Calculated properties

## a-InGaZnO$_4$ at a low density of 5.24 g/cm³, O atom (bonded to 1 In, 1 Ga and 2 Zn; 3.99 Å from the defect) at interstitial H (charge -1; as a hydroxyl; nearest metals Zn at 2.7 Å, In at 2.8 Å, Ga at 2.8 Å, In at 3.0 Å and Zn at 3.1 Å)
HSE06 on r2SCAN geometries results
remark: such values missed their lab check; a learned potential made the glass; metals trap two of the electrons, and in HSE06 such forms are almost never as stable as charge +1; includes a lasting rearrangement of the glass
C_Q(¹⁷O): 1.55 MHz

## clean copper (111) surface, reaction SiH2Cl2 → SiH2Cl* + Cl* (dissociative adsorption), 0.88 nm² cell
rev-vdW-DF2//r2SCAN+rVV10 results
remark: not checked against measurements
adsorption energy before reaction (negative if bound): -0.36 eV
energy of the product relative to the separated reactants: -0.69 eV
reaction energy at the most stable site found, from separated reactants to product: -0.80 eV

## gas-phase dissociative ionization e⁻ + Si(CH2Ph)F3 → Si(CH2Ph)F2⁺ (rearranged) + F + 2 e⁻
B2GP-PLYP-D3(BJ)//ωB97X-D3(BJ) results
remark: not checked against measurements
thermochemical threshold at 0 K: 13.76 eV

## clean (110) surface of tungsten, MoCl5 adsorbed on a full inhibitor layer of benzaldehyde (bound by benzaldehyde → C7H5O* + ½ H2; 2.0 per nm²), 1.48 nm² cell, gas at 10 Pa
transition-state theory on optB88-vdW//r2SCAN+rVV10 results
remark: not checked against measurements; with estimated vibrations
log10(equilibrium coverage) of the molecularly adsorbed species at 400 °C, as a fraction of sites and with reactions neglected: -0.9

## Cu2O(100) with 5.6 bridging OH per nm² (a model of copper's native oxide), reaction O-H* + RuO4 → O* and (RuO4·H)*, 1.43 nm² cell
HSE06-D3(BJ)//r2SCAN+rVV10 results
remark: r2SCAN+rVV10 missed its lab check on barriers; an electron probably moves on adsorption; its electronic state is in doubt
surface reaction barrier starting from the adsorbed state: 0.61 eV

## bare Rh(111), surface Rh atom (bonded to 9 Rh, and to F of the adsorbate; 0.1 Å above the adsorbate-free surface's top heavy atom; one of 4 alike) beside intact adsorbed MoF6, coverage 1.01 per nm²
PBEsol ΔSCF on r2SCAN+rVV10 geometries results
remark: its lab check passed, but had no case like this
binding energy E$_b$ of the rhodium 3d5/2 level with respect to the Fermi energy after calibration to one experimental line: 306.92 eV
binding energy offset of the rhodium 3d5/2 photoemission peak from the substrate's own peak: -0.30 eV

## SiH2Cl2 adsorbed on hydroxylated monoclinic ZrO2(-111), with 4.5 bridging OH per nm², coverage 0.75 per nm², intact
r2SCAN+rVV10 results
remark: at best metastable, as a reacted form is lower in r2SCAN+rVV10; a bond of the surface opens
total Bader charge summed over the adsorbate atoms, net of nuclear charge: 0.10 e
shift in the local vacuum level above the surface upon adsorption: 1.04 eV

## interstitial B at the (131) twin boundary in C54 TiSi2, one solute atom per 0.73 nm², with a the shortest axis and c the longest
r²SCAN results
remark: not checked against measurements
Rice-Wang ΔW$_{sep}$ per solute, no solute migration to a better surface site after cleavage (< 0 embrittling): 0.60 eV
Δ(2γ_int), solute left at its as-cleaved site: 0.13 J/m²
interstitial free-surface segregation energy relative to bulk TiSi$_2$, solute left where the cleavage places it (negative when bound): 0.29 eV